triclinic Br10NiY6 in P-1 was studied in r²SCAN+rVV10, where its conduction-band density-of-states effective mass equals 1.2 m_e, its Nc at 300 K equals 3.3e+19 cm⁻³, its energy of the next conduction band above the lowest one equals 0.09 eV, its effective mass (holes) equals 1.6 m_e, its hole density-of-states effective mass equals 2.3 m_e and its effective density of states at the valence band edge at 300 K equals 8.8e+19 cm⁻³.
triclinic C12H19BO4 in P-1 was studied in r²SCAN+rVV10, where its conduction-band density-of-states effective mass equals 10 m_e, its Nc at 300 K equals 8.3e+20 cm⁻³, its energy of the next conduction band above the lowest one equals 0.01 eV, its effective mass (holes) equals 5.3 m_e, its hole density-of-states effective mass equals 7.0 m_e and its effective density of states at the valence band edge at 300 K equals 4.7e+20 cm⁻³.
Within r²SCAN+rVV10, triclinic C18H24MgN2O10 in P-1 is found to have a conduction-band density-of-states effective mass of 8.8 m_e, a Nc at 300 K of 6.6e+20 cm⁻³, an energy of the next conduction band above the lowest one of 0.00 eV, an effective mass (holes) of 3.3 m_e, a hole density-of-states effective mass of 5.4 m_e and an effective density of states at the valence band edge at 300 K of 3.2e+20 cm⁻³.
trigonal BaInO6Os in P312 was studied in r²SCAN, where its conduction-band density-of-states effective mass equals 4.5 m_e, its Nc at 300 K equals 2.4e+20 cm⁻³, its energy separation to the next conduction band of the same spin equals 0.08 eV, its effective mass (holes) equals 2.8 m_e, its hole density-of-states effective mass equals 2.4 m_e and its effective density of states at the valence band edge at 300 K equals 9.4e+19 cm⁻³.
tetragonal AsCa2FeO6 in P4mm was studied in r²SCAN+U, where its conduction-band density-of-states effective mass equals 11 m_e, its Nc at 300 K equals 9e+20 cm⁻³, its energy separation to the next conduction band of the same spin equals 0.01 eV, its effective mass (holes) equals 1.5 m_e, its hole density-of-states effective mass equals 3.8 m_e and its effective density of states at the valence band edge at 300 K equals 1.8e+20 cm⁻³.
Within r²SCAN+rVV10, Fr4RuO4 in I4/m is found to have a conduction-band density-of-states effective mass of 12 m_e, a Nc at 300 K of 1e+21 cm⁻³, an energy separation to the next conduction band of the same spin of 0.67 eV, an effective mass (holes) of 14 m_e, a hole density-of-states effective mass of 12 m_e and an effective density of states at the valence band edge at 300 K of 1.1e+21 cm⁻³.
monoclinic Li4O6RuZr in C2 was studied in r²SCAN, where its conduction-band density-of-states effective mass equals 5.3 m_e, its Nc at 300 K equals 3e+20 cm⁻³, its energy separation to the next conduction band of the same spin equals 0.09 eV, its effective mass (holes) equals 6.6 m_e, its hole density-of-states effective mass equals 8.3 m_e and its effective density of states at the valence band edge at 300 K equals 6e+20 cm⁻³.
Rb4As2S5 in Cm was studied in r²SCAN+rVV10, where its conduction-band density-of-states effective mass equals 1.8 m_e, its Nc at 300 K equals 5.8e+19 cm⁻³, its energy of the next conduction band above the lowest one equals 0.14 eV, its effective mass (holes) equals 4.1 m_e, its hole density-of-states effective mass equals 5.1 m_e and its effective density of states at the valence band edge at 300 K equals 2.9e+20 cm⁻³.
FeNpI6 in P-31m was studied in r²SCAN+U+rVV10, where its conduction-band density-of-states effective mass equals 4.2 m_e, its Nc at 300 K equals 2.1e+20 cm⁻³, its energy separation to the next conduction band of the same spin equals 0.00 eV, its energy offset to the CBM of the other spin channel equals 0.82 eV, its effective mass (holes) equals 3.3 m_e and its hole density-of-states effective mass equals 3.3 m_e.
monoclinic Br6NbTl2 in P2_1/c was studied in r²SCAN+rVV10, where its conduction-band density-of-states effective mass equals 1.1 m_e, its Nc at 300 K equals 2.9e+19 cm⁻³, its energy separation to the next conduction band of the same spin equals 0.00 eV, its energy offset to the CBM of the other spin channel equals 0.47 eV, its effective mass (holes) equals 3.2 m_e and its hole density-of-states effective mass equals 2.7 m_e.
Within r²SCAN+rVV10, rhombohedral ClNRa2 in R-3m is found to have a conduction-band density-of-states effective mass of 1.3 m_e, a Nc at 300 K of 3.7e+19 cm⁻³, an energy of the next conduction band above the lowest one of 1.55 eV, an effective mass (holes) of 1.7 m_e, a hole density-of-states effective mass of 4.5 m_e and an effective density of states at the valence band edge at 300 K of 2.4e+20 cm⁻³.
tetragonal Cl2CsF8Rb in I-4 was studied in r²SCAN, where its conduction-band density-of-states effective mass equals 11 m_e, its Nc at 300 K equals 9.2e+20 cm⁻³, its energy of the next conduction band above the lowest one equals 0.01 eV, its effective mass (holes) equals 5.0 m_e, its hole density-of-states effective mass equals 4.9 m_e and its effective density of states at the valence band edge at 300 K equals 2.8e+20 cm⁻³.
Within r²SCAN, KEuIrH6 in F-43m is found to have a conduction-band density-of-states effective mass of 0.89 m_e, a Nc at 300 K of 2.1e+19 cm⁻³, an energy separation to the next conduction band of the same spin of 1.65 eV, an energy offset to the CBM of the other spin channel of 0.16 eV and a separation of the two highest valence bands in the VBM spin channel of 0.00 eV.
Cs2RbMgF5 in Immm was studied in r²SCAN, where its conduction-band density-of-states effective mass equals 0.57 m_e, its Nc at 300 K equals 1.1e+19 cm⁻³, its energy of the next conduction band above the lowest one equals 0.28 eV, its effective mass (holes) equals 7.2 m_e, its hole density-of-states effective mass equals 15 m_e and its effective density of states at the valence band edge at 300 K equals 1.4e+21 cm⁻³.
Within r²SCAN+rVV10, C12H14N4O6 in P-1 is found to have a conduction-band density-of-states effective mass of 5.0 m_e, a Nc at 300 K of 2.8e+20 cm⁻³, an energy of the next conduction band above the lowest one of 0.15 eV, an effective mass (holes) of 5.2 m_e, a hole density-of-states effective mass of 8.1 m_e and an effective density of states at the valence band edge at 300 K of 5.8e+20 cm⁻³.
Within r²SCAN, monoclinic N3NpSr in C2/m is found to have a conduction-band density-of-states effective mass of 21 m_e, a Nc at 300 K of 2.4e+21 cm⁻³, an energy of the next conduction band above the lowest one of 0.15 eV, an effective mass (holes) of 0.40 m_e, a hole density-of-states effective mass of 1.2 m_e and an effective density of states at the valence band edge at 300 K of 3.3e+19 cm⁻³.